DFT results

r2SCAN meta-GGA gives an interstitial Ni atom in C-type Sc2O3 a Ni–O nearest-neighbour bond length for charge +4 of 1.91 Å, a Ni–O nearest-neighbour bond length for charge +3 of 1.91 Å, a Ni–O nearest-neighbour bond length for charge +2 of 2.07 Å and a Ni–O nearest-neighbour bond length for charge 0 of 1.87 Å.
r2SCAN meta-GGA gives a Ni-for-Ce substitution in ceria (CeO2) [Fm-3m] (remark: this charge state isn't settled) a Ni–O nearest-neighbour bond length for charge +6 of 1.83 Å, a Δr(Ni) from the lattice site, q = +6 of 0.99 Å, a Ni–O nearest-neighbour bond length for charge +5 of 1.87 Å, a Δr(Ni) from the lattice site, q = +5 of 0.91 Å, a Ni–O nearest-neighbour bond length for charge +3 of 1.84 Å and a Δr(Ni) from the lattice site, q = +3 of 1.09 Å.
r2SCAN meta-GGA predicts that Ni on Ba's site in rhombohedral BaTiO3 [R3m] has a Ni–O nearest-neighbour bond length for charge +2 of 1.80 Å, a Δr(Ni) from the lattice site, q = +2 of 1.44 Å, a Ni–O nearest-neighbour bond length for charge +1 of 1.81 Å, a Δr(Ni) from the lattice site, q = +1 of 1.46 Å, a Ni–O nearest-neighbour bond length for charge -1 of 2.02 Å and a Δr(Ni) from the lattice site, q = -1 of 1.46 Å.
DD-RSH-CAM gives a Ni-for-Mg substitution in MgAl2O4 spinel (remark: this charge state isn't settled) a Ni–O nearest-neighbour bond length for charge -1 of 1.99 Å and a Δr(Ni) from the lattice site, q = -1 of 0.13 Å.
HSE06 hybrid DFT predicts that Ni on Nb's site in B-Nb2O5 [C2/c] has a Ni–O nearest-neighbour bond length for charge -3 of 1.97 Å and a Δr(Ni) from the lattice site, q = -3 of 0.16 Å.
r2SCAN meta-GGA predicts that Ni on Y's site in YAG (Y3Al5O12) [Ia-3d] (remark: this charge state isn't settled) has a Ni–O nearest-neighbour bond length for charge +4 of 1.85 Å, a Δr(Ni) from the lattice site, q = +4 of 0.65 Å, a Ni–O nearest-neighbour bond length for charge +2 of 1.90 Å, a Δr(Ni) from the lattice site, q = +2 of 0.71 Å, a Ni–O nearest-neighbour bond length for charge +1 of 1.92 Å and a Δr(Ni) from the lattice site, q = +1 of 0.70 Å.